Calculated properties

RPBE//rev-vdW-DF2 gives the Mo(CH3)Cl2* fragmentation step giving MoCl2* + CH3* on an Mo(110) slab an activation barrier from the adsorbed reactant of 0.03 eV.
r2SCAN on r2SCAN+rVV10 geometries gives a surface Hf atom (bonded to 6 O, and to O of the adsorbate; 3.2 Å below the adsorbate-free surface's top heavy atom) beside intact adsorbed AlMe2(OiPr) on amorphous HfO2 with 6.7 OH per nm² (coverage 0.84 per nm²) (remark: one small patch, and a learned potential made the glass) a Bader charge of Hf (ground state) of 2.65 e and a Bader charge of Hf (with the core hole, counting its charge) of 2.79 e.
r2SCAN with HSE06 band edges gives Mg on Zn's site in ZnInGaO4 in R3m (in the growth that favours it most, with chemical potentials relative to the elements of -2.87 eV for Mg and -0.21 eV for Zn) (remark: not checked against measurements) a formation energy with Fermi level at valence band top (charge 0) of 0.05 eV and a formation energy with Fermi level in mid gap of 0.05 eV.
DFT (r2SCAN) gives the stack of hcp titanium (0001) topped by hcp ruthenium (0001) (layers listed bottom to top, 13:16 commensurate supercell, up to 1.1% strain, close-packed directions misaligned by 14° between successive crystals) (remark: an idealized interface) an interlayer spacing (between the lower Ti and the upper Ru) of 2.16 Å and a shortest Ti-Ru distance (between the lower Ti and the upper Ru) of 2.31 Å.